DFT results

HSE gives copper substituting for zirconium (Cu_Zr) in monoclinic zirconia (charge 0, spin 1/2, about C1 symmetry, nucleus: Zr with 7 O at 2.08 to 2.18 Å, 2.08 Å from the atom with the most spin) (remark: not checked against measurements) a CQ(⁹¹Zr) of -40.7 MHz and an asymmetry parameter η of 0.15.